Computed values

When orthorhombic Ce2 Cl5 N2 (Cmmm) (pressure: 3 GPa) is calculated with OFR2 (remark: doubtful), the electronic DOS in a window of about ±0.2 eV centered on the Fermi energy is 0.999 states/eV per atom. When Hf3ScBi2As2 (P3m1) is calculated with HSE, the electronic DOS in a window of about ±0.2 eV centered on the Fermi energy is 0.416 states/eV per atom. When Au (Fm-3m) (+0.75% biaxial strain in the (111) plane) is calculated with MVS, the electronic DOS in a window of about ±0.2 eV centered on the Fermi energy is 0.258 states/eV per atom and the mean Fermi speed is 14.84 10⁵ m/s. When cubic SrNbO3 (ε_biax = +0.8% in the (111) plane) is calculated with r²SCAN, the electronic DOS in a window of about ±0.2 eV centered on the Fermi energy is 0.243 states/eV per atom, the energy relative to the unstrained structure is 1.310 meV per atom and the avg. in-plane stress (+ = tension) is 2.159 GPa. We ran HSE on orthorhombic Mo5 Ta3 (Imm2) (pressure: 2 GPa) and found that its electronic DOS in a window of about ±0.2 eV centered on the Fermi energy is 0.401 states/eV per atom. We ran r²SCAN on hexagonal Ca1 Lu1 Mg6 (P-6m2) and found that its electronic DOS in a window of about ±0.2 eV centered on the Fermi energy is 0.692 states/eV per atom, its G_Hill is 16.29 GPa, its E_VRH is 42.71 GPa, its elastic stiffness constant C11 is 55.44 GPa, its elastic stiffness constant C12 is 39.77 GPa and its elastic stiffness constant C13 is 16.06 GPa. When CaEuFe4Si4 (Cmmm) (-1% biaxial strain in the (010) plane) is calculated with HSE, the electronic DOS in a window of about ±0.2 eV centered on the Fermi energy is 0.301 states/eV per atom, the DOS spin polarization near E_F is 23.91 % and the maximum atom-resolved spin moment is 6.863 μ_B. We ran r²SCAN on rhombohedral Al3 Cd2 Rh1 (R-3m) (pressure: 10 GPa) and found that its electronic DOS in a window of about ±0.2 eV centered on the Fermi energy is 0.260 states/eV per atom, its G_Hill is 67.46 GPa, its E_VRH is 176.1 GPa, its elastic stiffness constant C11 is 226.6 GPa, its elastic stiffness constant C12 is 87.63 GPa and its elastic stiffness constant C13 is 114.8 GPa. We ran MS0 on cubic Li2 Mg1 Sn1 (F-43m) and found that its electronic DOS in a window of about ±0.2 eV centered on the Fermi energy is 0.083 states/eV per atom. We ran M11-L on Ta2AlC MAX phase (pressure: 15 GPa) and found that its electronic DOS in a window of about ±0.2 eV centered on the Fermi energy is 0.277 states/eV per atom. When Y5AsSe4 (Immm) (on the lattice of Sc5AsSe4) is calculated with r²SCAN, the electronic DOS in a window of about ±0.2 eV centered on the Fermi energy is 0.351 states/eV per atom. We ran TM on orthorhombic Co1 Ni2 Pt2 Ru3 (Pmmm) and found that its electronic DOS in a window of about ±0.2 eV centered on the Fermi energy is 1.296 states/eV per atom, its DOS spin polarization near E_F is -10.68 % and its maximum atom-resolved spin moment is 1.602 μ_B. When tetragonal Al3 Cu1 Rh1 (I4mm) is calculated with BEEF-vdW, the electronic DOS in a window of about ±0.2 eV centered on the Fermi energy is 0.394 states/eV per atom. We ran GGA-PBEsol on tetragonal Al1 Ni4 Sc2 Si3 (P-4m2) (+2.25% shear deformation between [110] and [001]) and found that its electronic DOS in a window of about ±0.2 eV centered on the Fermi energy is 0.574 states/eV per atom, its energy relative to the unstrained structure is 1.478 meV per atom and its shear stress is 1.514 GPa. We ran TPSS on AuS (P63/mmc) and found that its electronic DOS in a window of about ±0.2 eV centered on the Fermi energy is 0.677 states/eV per atom and its mean Fermi speed is 4.829 10⁵ m/s. We ran r²SCAN on orthorhombic Ir2 Si1 Zr1 (Cmcm) ((010) in-plane biaxial strain of -2.25%, no out-of-plane cell relaxation) and found that its electronic DOS in a window of about ±0.2 eV centered on the Fermi energy is 0.527 states/eV per atom, its energy relative to the unstrained structure is 31.85 meV per atom and its avg. in-plane stress (+ = tension) is -15.35 GPa. We ran r²SCAN on Au5AgSb (P4/mmm) (-4.5% biaxial strain in the (100) plane) and found that its electronic DOS in a window of about ±0.2 eV centered on the Fermi energy is 0.344 states/eV per atom and its avg. in-plane stress (+ = tension) is -4.959 GPa. When Ag3Ru4 (R-3m) (-1% biaxial strain in the (0001) plane) is calculated with TM, the electronic DOS in a window of about ±0.2 eV centered on the Fermi energy is 0.988 states/eV per atom. We ran r²SCAN on tetragonal Co5 Ni4 (I4/mmm) (+1.5% shear deformation between [001] and [110]) and found that its electronic DOS in a window of about ±0.2 eV centered on the Fermi energy is 0.915 states/eV per atom, its DOS spin polarization near E_F is -70.92 % and its maximum atom-resolved spin moment is 1.886 μ_B. We ran HSE on Mo3Co2NiSi3 (P3m1) and found that its electronic DOS in a window of about ±0.2 eV centered on the Fermi energy is 0.434 states/eV per atom, its elastic stiffness constant C11 is 262.1 GPa, its elastic stiffness constant C12 is 211.0 GPa, its elastic stiffness constant C13 is 165.2 GPa, its elastic stiffness constant C33 is 321.7 GPa and its elastic stiffness constant C44 is 23.20 GPa. When ReZrSe4 (Cmmm) (on the lattice of ReTiSe4) is calculated with r²SCAN, the electronic DOS in a window of about ±0.2 eV centered on the Fermi energy is 0.790 states/eV per atom. When rhombohedral columbium (R-3m) is calculated with r2SCAN+rVV10, the electronic DOS in a window of about ±0.2 eV centered on the Fermi energy is 1.284 states/eV per atom and the mean Fermi speed is 4.488 10⁵ m/s. When trigonal ordered Ti1.5Hf1.5C2 (P3m1) (same cell size and shape as Ti3V3C4) is calculated with HSE03, the electronic DOS in a window of about ±0.2 eV centered on the Fermi energy is 0.216 states/eV per atom. We ran r²SCAN on orthorhombic Nb2 Ti1 (Cmcm) (ε_biax = +1% in the (100) plane) and found that its electronic DOS in a window of about ±0.2 eV centered on the Fermi energy is 1.434 states/eV per atom, its energy relative to the unstrained structure is 1.872 meV per atom and its avg. in-plane stress (+ = tension) is 1.703 GPa. We ran GGA-PBEsol on tetragonal As2 Ce1 Co1 Ni1 (P4/nmm) (-3.6% uniaxial strain parallel to [110]) and found that its electronic DOS in a window of about ±0.2 eV centered on the Fermi energy is 0.833 states/eV per atom, its energy relative to the unstrained structure is 10.00 meV per atom and its uniaxial stress (tension positive) is -5.723 GPa. We ran rSCAN on monoclinic Pd1 Te5 (C2/m) (ε_biax = -1% in the (001) plane) and found that its electronic DOS in a window of about ±0.2 eV centered on the Fermi energy is 0.161 states/eV per atom. We ran vdW-DF on HfTi2Ga4 (Immm) (at 16 GPa) and found that its electronic DOS in a window of about ±0.2 eV centered on the Fermi energy is 0.414 states/eV per atom. We ran r2SCAN+D3(BJ) on ScZr2As (Cmcm) and found that its electronic DOS in a window of about ±0.2 eV centered on the Fermi energy is 0.906 states/eV per atom. We ran r²SCAN on tetragonal Al5 Ni4 Ti1 (P4/mmm) (ε_biax = -2% in the (001) plane) and found that its electronic DOS in a window of about ±0.2 eV centered on the Fermi energy is 0.481 states/eV per atom, its energy relative to the unstrained structure is 7.682 meV per atom and its avg. in-plane stress (+ = tension) is -4.170 GPa. We ran r2SCAN+rVV10 on monoclinic F2 Pt1 S2 (C2/m) and found that its electronic DOS in a window of about ±0.2 eV centered on the Fermi energy is 0.428 states/eV per atom. When rhombohedral Al1 Co4 Mn2 Sn1 (R-3m) is calculated with HSE, the electronic DOS in a window of about ±0.2 eV centered on the Fermi energy is 0.428 states/eV per atom, the DOS spin polarization near E_F is -40.69 % and the maximum atom-resolved spin moment is 3.971 μ_B. We ran SOGGA11 on trigonal Nb2 S2 Se4 W1 (P3m1) and found that its electronic DOS in a window of about ±0.2 eV centered on the Fermi energy is 0.579 states/eV per atom.